First-principles data

We ran r²SCAN on CoPd5Pb4Se2S2 in P-1 and found that its mass density is 9.29 g cm⁻³, its cohesive energy of the solid is 3.82 eV atom⁻¹ and its total DOS at the Fermi energy is 0.196 per eV per atom.

When Zn3TeSe2 in I-4m2, #119 (light: lamp, lifetime: 1, gap: HSE06, bands: semilocal, shift: -0.15) is calculated with AMSET (on r2SCAN's bands) (remark: with an input set by hand), the electron mobility μ_n in the solar cell is 531.3 cm²/Vs and the hole mobility in the cell is 85.2 cm²/Vs.

We ran r2SCAN+U on VAlMn6O16 in Fmmm, #69 (remark: the magnetic order is undecided) and found that its net magnetization is 0.25 μ_B/atom.

We ran r²SCAN on Ra6Bi2O11 in I-4 and found that its cell volume per atom is 20.1 Å³/atom.